First-principles data

With r²SCAN+SOC, we obtain for the (10-10) surface of PdPtSb2 (P-3m1) (10.7 Å film) (remark: doubtful) a DOS within ~0.2 eV of EF of 0.509 states/eV per atom.